DFT results

formula	symmetry	system	experiment	method	remark	result
PtPdIn$_4$	P4/mmm	-	-	PET-OMat-S (machine-learned potential)	-	lowest optical-branch frequency at the BZ center (negative for an imaginary mode) 75.58 cm⁻¹
tungsten trioxide	P-42$_1$m	-	WO3 (P21/c): electron mass = 0.9 m_e (298 K, approximate value)	SOGGA11	doubtful	conduction-band effective mass 0.28 mₑ
NiOF$_3$	C2/m	-2.4% [010] uniaxial strain	-	rVV10	-	largest atomic spin magnetic moment 1.893 μB; E(ε) − E(0) 2.242 meV atom⁻¹; axial stress under uniaxial loading (tensile positive) -2.403 GPa
MgMoIr$_2$	P4/mmm	-	-	PBEsol	-	lowest optical-branch frequency at the BZ center (negative for an imaginary mode) 109.3 cm⁻¹
Ni$_3$AuSn$_2$Sb	Cm	biaxial ε$_∥$ = +1%, (001) plane	-	r2SCAN	-	a 12.13 Å; unit-cell parameter b 4.083 Å; lattice parameter c 5.222 Å; density ρ 9.916 g/cm3; average distance from each atom to its closest neighbor 2.572 Å; minimum distance from Au to its nearest neighbors 2.613 Å
HfZrW$_2$Si$_2$	Amm2	using the HfTiW$_2$Si$_2$ cell parameters	-	HSE06	-	computed energy gap 0.00 eV
NaAuSe	P63/mmc	on the lattice of NaAuTe	-	r2SCAN	-	computed energy gap 0.00 eV
Mn2RhN	P-6m2	-	-	PBEsol+DMFT	-	maximum PM-phase persistent d-shell moment 0.910 μB; largest instantaneous d-electron local moment 2.244 μB; m*/m$_{band}$ 1.915
SrNiCoSn$_2$	P4/nmm	-	-	r2SCAN	-	density ρ 7.126 g/cm3; average distance from each atom to its closest neighbor 2.714 Å; a 4.527 Å; lattice parameter c 10.06 Å; average distance from the Co site to its 5 nearest neighbors 2.588 Å
Cu2ZnSi2	C2/m	-1% biaxial strain in the (001) plane	-	r2SCAN	doubtful	E(ε) − E(0) 1.422 meV atom⁻¹
Ta$_5$VPt$_2$	P-4m2	-	-	MS-B86bl	-	magnetic moment 0.13 μB per atom
Mo2Co3Pt2Ni	I-4m2	-	-	PET-OMat-S (machine-learned potential)	-	ΔH$_f$ -0.09 eV per atom
GaAlAs$_2$	P-4m2	-	-	PBEsol	-	lowest optical-branch frequency at the BZ center (negative for an imaginary mode) 69.13 cm⁻¹
pentaerythritol (C$_5$H$_{12}$O$_4$)	-	-	-	v2-sregTM	-	computed lowest direct band-gap energy E$_{dir}$ 5.267 eV
RhPdNi$_2$Ge$_2$	P4mm	+0.75% [100] uniaxial strain	-	r2SCAN	-	computed energy gap 0.00 eV
MoPtAl	Cmmm	-	-	PBEsol	-	ΔH$_f$ -0.40 eV per atom